When tricarbonyl(1,3-cyclohexadiene)ruthenium adsorbed on a full inhibitor layer of (dimethylamino)trimethylsilane (bound by SiMe3(NMe2) + H* → SiC3H9* + C2H7N; 2.8 per nm²) on amorphous SiO2 with 4.1 OH per nm² (1.45 nm² cell) is calculated with transition-state theory on r²SCAN+rVV10 (remark: not checked against measurements; one patch of a glass that a learned potential made; the slab has a lower form; with estimated vibrations), the decadic logarithm of the molecular desorption rate constant in s⁻¹ at 150 °C is 12.8.